Compound	Symmetry	Case	Functional	Remark	Result
tetragonal SrTiO3	-	Pd replacing Ti, defect charge -2, spin quantum number 1, point symmetry close to -1 (Ci)	HSE	some of the distortion may be the host's own	total oxygen spin population 0.47 electrons; total palladium spin population 1.39 electrons; total strontium spin population -0.01 electrons; total titanium spin population 0.16 electrons
rutile SnO2	P42/mnm, #136	Rh replacing Sn, charge 0, spin 1/2, about D2h symmetry	HSE	-	total oxygen spin population 0.29 electrons; total rhodium spin population 0.72 electrons; total tin spin population -0.01 electrons
ZrSiO4	I41/amd, #141	P replacing Si paired with a Zr monovacancy, spin-1/2 center with charge 0 and roughly C1 symmetry	PBEsol on HSE06 geometries	this charge is never the stable one	total oxygen spin population 1.02 electrons; total phosphorus spin population 0.00 electrons; total silicon spin population -0.01 electrons; total zirconium spin population -0.01 electrons
monoclinic ZrO2	P21/c	Ti on Zr's site next to Y on Zr's site, charge 0, spin 1/2, about C1 symmetry	HSE	a lower, rearranged state exists	total oxygen spin population 1.05 electrons; total titanium spin population -0.02 electrons; total yttrium spin population 0.00 electrons; total zirconium spin population -0.03 electrons